DFT results

## Zr$_{5}$C$_{4}$O [Immm, No. 71]
r2SCAN results
electrons per atom (filled shells, Zr 4d): 2.7
band centre from the Fermi level (filled shells, Zr 4d): -3.95 eV
electrons per atom (filled shells, C 2p): 3.3
band centre from the Fermi level (filled shells, C 2p): -3.31 eV
electrons per atom (filled shells, O 2p): 4.9
band centre from the Fermi level (filled shells, O 2p): -6.64 eV

## rubidium sodium protactinium selenide Rb$_{2}$NaPaSe$_{4}$ [P2/m, No. 10]
r2SCAN+rVV10 results
electrons per atom (filled shells, Rb 4p): 6.0
band centre from the valence band top (filled shells, Rb 4p): -10.59 eV
electrons per atom (filled shells, Pa 6d): 2.7
electrons per atom (filled shells, Pa 5f): 1.7
band centre from the valence band top (filled shells, Pa 5f): -0.94 eV
electrons per atom (filled shells, Se 4p): 4.7

## intermetallic La$_{2}$Pt$_{3}$AuZn$_{4}$ [P$\bar{4}$m2, No. 115]
r2SCAN results
electrons per atom (filled shells, La 5d): 2.3
band centre from the Fermi level (filled shells, La 5d): -2.82 eV
electrons per atom (filled shells, La 4f): 0.2
band centre from the Fermi level (filled shells, La 4f): -2.19 eV
electrons per atom (filled shells, Pt 5d): 9.2
band centre from the Fermi level (filled shells, Pt 5d): -3.30 eV

## intermetallic CoIr [R$\bar{3}$m, No. 166]
r2SCAN results
electrons per atom (filled shells, Co 3d): 7.7
band centre from the Fermi level (filled shells, Co 3d): -2.66 eV
electrons per atom (filled shells, Ir 5d): 8.0
band centre from the Fermi level (filled shells, Ir 5d): -3.75 eV

## C$_{9}$H$_{25}$IN$_{3}$NaO [C2/m, No. 12]
r2SCAN+rVV10 results
electrons per atom (filled shells, H 1s): 0.7
band centre from the valence band top (filled shells, H 1s): -5.37 eV
electrons per atom (filled shells, I 5p): 5.6
band centre from the valence band top (filled shells, I 5p): -0.53 eV

## cesium yttrium tin telluride CsYSnTe$_{3}$ [P2$_{1}$/m, No. 11]
r2SCAN+rVV10 results
electrons per atom (filled shells, Cs 5p): 6.0
band centre from the valence band top (filled shells, Cs 5p): -8.93 eV
electrons per atom (filled shells, Y 4d): 1.8
electrons per atom (filled shells, Sn 5s): 1.7
band centre from the valence band top (filled shells, Sn 5s): -6.48 eV
electrons per atom (filled shells, Sn 5p): 2.2

## Nb$_{4}$AuC$_{2}$Sb [P$\bar{6}$m2, No. 187]
r2SCAN results
electrons per atom (filled shells, Sb 5s): 1.5
band centre from the Fermi level (filled shells, Sb 5s): -10.31 eV
electrons per atom (filled shells, Sb 5p): 3.4
band centre from the Fermi level (filled shells, Sb 5p): -4.07 eV

## intermetallic La$_{2}$RuAl [P6$_{3}$cm, No. 185]
r2SCAN results
electrons per atom (filled shells, La 5d): 2.3
band centre from the Fermi level (filled shells, La 5d): -1.84 eV
electrons per atom (filled shells, La 4f): 0.2
band centre from the Fermi level (filled shells, La 4f): -1.39 eV
electrons per atom (filled shells, Ru 4d): 7.4
band centre from the Fermi level (filled shells, Ru 4d): -1.89 eV

## Cs$_{2}$Li$_{2}$GeO$_{4}$ [P$\bar{1}$, No. 2]
r2SCAN results
electrons per atom (filled shells, O 2p): 5.2
band centre from the valence band top (filled shells, O 2p): -1.37 eV

## cesium rubidium neptunium sulfide CsRb$_{2}$Np$_{3}$S$_{8}$ [R3m, No. 160]
r2SCAN+rVV10 results
electrons per atom (filled shells, Cs 5p): 6.0
band centre from the valence band top (filled shells, Cs 5p): -8.12 eV
electrons per atom (filled shells, Rb 4p): 6.0
band centre from the valence band top (filled shells, Rb 4p): -10.62 eV
electrons per atom (filled shells, Np 6d): 2.3
electrons per atom (filled shells, Np 5f): 3.9

## potassium magnesium hydride K$_{3}$MgH$_{5}$ [I4/mcm, No. 140]
r2SCAN results
electrons per atom (filled shells, K 3p): 6.0
band centre from the valence band top (filled shells, K 3p): -13.24 eV
electrons per atom (filled shells, H 1s): 1.6
band centre from the valence band top (filled shells, H 1s): -1.39 eV

## rubidium calcium plutonium oxide Rb$_{3}$Ca$_{2}$PuO$_{6}$ [C2/m, No. 12]
r2SCAN+U results
electrons per atom (filled shells, Rb 4p): 5.9
band centre from the valence band top (filled shells, Rb 4p): -10.61 eV
electrons per atom (filled shells, Pu 6d): 1.6
band centre from the valence band top (filled shells, Pu 6d): -2.70 eV
electrons per atom (filled shells, Pu 5f): 4.6
band centre from the valence band top (filled shells, Pu 5f): -1.46 eV

## intermetallic Sc$_{2}$Pd$_{3}$Cu$_{3}$ [Pmmm, No. 47]
r2SCAN results
electrons per atom (filled shells, Sc 3d): 1.8
band centre from the Fermi level (filled shells, Sc 3d): -3.44 eV
electrons per atom (filled shells, Pd 4d): 9.3
band centre from the Fermi level (filled shells, Pd 4d): -4.02 eV
electrons per atom (filled shells, Cu 3d): 9.7
band centre from the Fermi level (filled shells, Cu 3d): -3.47 eV

## lithium lead gallium chloride LiPb$_{2}$GaCl$_{6}$ [R3, No. 146]
r2SCAN+rVV10 results
electrons per atom (filled shells, Pb 6s): 2.0
band centre from the valence band top (filled shells, Pb 6s): -6.70 eV
electrons per atom (filled shells, Pb 6p): 1.2
electrons per atom (filled shells, Ga 4s): 1.9
band centre from the valence band top (filled shells, Ga 4s): -2.53 eV
electrons per atom (filled shells, Ga 4p): 0.9

## tantalum manganese silicide Ta$_{4}$MnSi$_{3}$ [I4/mcm, No. 140]
r2SCAN results
electrons per atom (filled shells, Ta 5d): 4.2
band centre from the Fermi level (filled shells, Ta 5d): -2.75 eV
electrons per atom (filled shells, Mn 3d): 5.8
band centre from the Fermi level (filled shells, Mn 3d): -2.54 eV
electrons per atom (filled shells, Si 3p): 3.0
band centre from the Fermi level (filled shells, Si 3p): -4.16 eV

## Na$_{2}$USiO$_{6}$ [P4$_{2}$/m, No. 84]
r2SCAN results
electrons per atom (filled shells, U 6d): 1.7
band centre from the valence band top (filled shells, U 6d): -3.39 eV
electrons per atom (filled shells, U 5f): 2.5
band centre from the valence band top (filled shells, U 5f): -1.82 eV
electrons per atom (filled shells, Si 3p): 0.9
band centre from the valence band top (filled shells, Si 3p): -3.61 eV

## hafnium aluminum germanide HfAl$_{2}$Ge [I4/mmm, No. 139]
r2SCAN results
electrons per atom (filled shells, Hf 5d): 3.5
band centre from the Fermi level (filled shells, Hf 5d): -3.01 eV
electrons per atom (filled shells, Al 3p): 2.1
band centre from the Fermi level (filled shells, Al 3p): -4.23 eV
electrons per atom (filled shells, Ge 4s): 1.3
band centre from the Fermi level (filled shells, Ge 4s): -9.13 eV

## Y$_{4}$CoSe$_{2}$S [P2/m, No. 10]
r2SCAN results
electrons per atom (filled shells, S 3p): 4.7
band centre from the Fermi level (filled shells, S 3p): -5.12 eV

## rhodium iron silicide Rh$_{2}$FeSi [Cmcm, No. 63]
r2SCAN results
electrons per atom (filled shells, Rh 4d): 8.4
band centre from the Fermi level (filled shells, Rh 4d): -3.32 eV
electrons per atom (filled shells, Fe 3d): 6.4
band centre from the Fermi level (filled shells, Fe 3d): -3.89 eV
electrons per atom (filled shells, Si 3p): 2.7
band centre from the Fermi level (filled shells, Si 3p): -4.97 eV

## sodium calcium zirconium oxide Na$_{2}$CaZrO$_{4}$ [P2/m, No. 10]
r2SCAN results
electrons per atom (filled shells, Zr 4d): 1.8
band centre from the valence band top (filled shells, Zr 4d): -2.62 eV
electrons per atom (filled shells, O 2p): 5.2
band centre from the valence band top (filled shells, O 2p): -1.53 eV

## C$_{14}$H$_{17}$NO$_{2}$ [P2$_{1}$, No. 4]
r2SCAN+rVV10 results
electrons per atom (filled shells, C 2p): 2.8
band centre from the valence band top (filled shells, C 2p): -4.51 eV
electrons per atom (filled shells, H 1s): 0.7
band centre from the valence band top (filled shells, H 1s): -4.87 eV
electrons per atom (filled shells, O 2p): 4.5
band centre from the valence band top (filled shells, O 2p): -2.99 eV

## ScTiCu4ZnGa [P4/mmm]
r2SCAN results
electrons per atom (filled shells, Sc 3d): 2.1
band centre from the Fermi level (filled shells, Sc 3d): -2.25 eV
electrons per atom (filled shells, Ti 3d): 3.2
band centre from the Fermi level (filled shells, Ti 3d): -1.95 eV
electrons per atom (filled shells, Cu 3d): 9.7
band centre from the Fermi level (filled shells, Cu 3d): -3.46 eV

## nickel zinc phosphide Ni$_{7}$ZnP$_{2}$ [I4/mmm, No. 139]
r2SCAN results
electrons per atom (filled shells, Ni 3d): 8.9
band centre from the Fermi level (filled shells, Ni 3d): -2.16 eV
electrons per atom (filled shells, Zn 3d): 10
band centre from the Fermi level (filled shells, Zn 3d): -7.04 eV
electrons per atom (filled shells, P 3p): 3.9
band centre from the Fermi level (filled shells, P 3p): -5.83 eV

## intermetallic Zr$_{4}$NbIn$_{3}$ [I4/mcm, No. 140]
r2SCAN results
electrons per atom (filled shells, In 5p): 2.4
band centre from the Fermi level (filled shells, In 5p): -2.14 eV

## lanthanum niobium manganese germanide LaNbMnGe$_{2}$ [I$\bar{4}$m2, No. 119]
r2SCAN results
electrons per atom (filled shells, La 5d): 2.1
band centre from the Fermi level (filled shells, La 5d): -2.50 eV
electrons per atom (filled shells, La 4f): 0.2
band centre from the Fermi level (filled shells, La 4f): -1.52 eV
electrons per atom (filled shells, Nb 4d): 4.4
band centre from the Fermi level (filled shells, Nb 4d): -1.88 eV

## BaPuV₂O₈ [C2/m]
r2SCAN+U results
electrons per atom (filled shells, Ba 5p): 5.9
band centre from the valence band top (filled shells, Ba 5p): -10.70 eV
electrons per atom (filled shells, Pu 6d): 1.3
band centre from the valence band top (filled shells, Pu 6d): -3.48 eV
electrons per atom (filled shells, Pu 5f): 4.7
band centre from the valence band top (filled shells, Pu 5f): -1.38 eV

## intermetallic Rh$_{4}$PtIn$_{5}$ [P4/mmm, No. 123]
r2SCAN results
electrons per atom (filled shells, Rh 4d): 8.5
band centre from the Fermi level (filled shells, Rh 4d): -2.50 eV
electrons per atom (filled shells, Pt 5d): 9.1
band centre from the Fermi level (filled shells, Pt 5d): -3.50 eV
electrons per atom (filled shells, In 5s): 0.9
band centre from the Fermi level (filled shells, In 5s): -7.07 eV

## intermetallic LaMgSn [P4/nmm, No. 129]
r2SCAN results
electrons per atom (filled shells, La 5d): 2.3
band centre from the Fermi level (filled shells, La 5d): -1.97 eV
electrons per atom (filled shells, La 4f): 0.1
band centre from the Fermi level (filled shells, La 4f): -1.59 eV
electrons per atom (filled shells, Sn 5s): 1.5
band centre from the Fermi level (filled shells, Sn 5s): -7.86 eV

## PrCdGa [P-62m]
r2SCAN results
electrons per atom (filled shells, Pr 5d): 2.3
band centre from the Fermi level (filled shells, Pr 5d): -1.96 eV
electrons per atom (filled shells, Cd 4d): 9.9
band centre from the Fermi level (filled shells, Cd 4d): -9.20 eV
electrons per atom (filled shells, Ga 4s): 1.3
band centre from the Fermi level (filled shells, Ga 4s): -6.18 eV

## intermetallic Sr$_{3}$LaCd$_{4}$ [P4/mmm, No. 123]
r2SCAN results
electrons per atom (filled shells, La 5d): 2.8
band centre from the Fermi level (filled shells, La 5d): -1.36 eV
electrons per atom (filled shells, La 4f): 0.1
band centre from the Fermi level (filled shells, La 4f): -0.78 eV
electrons per atom (filled shells, Cd 4d): 10
band centre from the Fermi level (filled shells, Cd 4d): -8.93 eV

## intermetallic Y$_{4}$HfCo$_{5}$ [P4/mmm, No. 123]
r2SCAN results
electrons per atom (filled shells, Y 4d): 2.3
band centre from the Fermi level (filled shells, Y 4d): -1.75 eV
electrons per atom (filled shells, Hf 5d): 3.2
band centre from the Fermi level (filled shells, Hf 5d): -2.16 eV
electrons per atom (filled shells, Co 3d): 7.8
band centre from the Fermi level (filled shells, Co 3d): -1.73 eV

## lead protactinium fluoride PbPaF$_{6}$ [Fm$\bar{3}$m, No. 225]
r2SCAN results
electrons per atom (filled shells, Pb 6s): 1.9
band centre from the valence band top (filled shells, Pb 6s): -8.03 eV
electrons per atom (filled shells, Pb 6p): 0.6
band centre from the valence band top (filled shells, Pb 6p): -7.39 eV
electrons per atom (filled shells, Pa 6d): 1.1
band centre from the valence band top (filled shells, Pa 6d): -7.11 eV